DFT results

- a (10-11) grain boundary in Ru with O in hole 3, in a 2-fold cell: PET-MAD (a learned potential) E_seg per defect -0.319 eV, GB energy 0.204 J m⁻², grain boundary excess volume 0.302 Å